Calculated properties

Si vacancy near the Si/Si₀.₇₅Ge₀.₂₅(001) interface, with the Si pseudomorphic, 2.1 Å into the Si0.75Ge0.25 from interface 1, at a site bonded to 4 Si by DFT-HSE06 (remark: one site in one model; a nearby site is lower; a lower state of another sort isn't counted; this method missed its lab check) => transition level above valence band of Si0.75Ge0.25 (+1/0) 0.04 eV, transition level below conduction band of Si0.75Ge0.25 (+1/0) 0.97 eV, transition level above valence band of Si (+1/0) 0.20 eV, transition level below conduction band of Si (+1/0) 0.78 eV, transition level above valence band of Si0.75Ge0.25 (0/-1) 0.48 eV, transition level below conduction band of Si0.75Ge0.25 (0/-1) 0.53 eV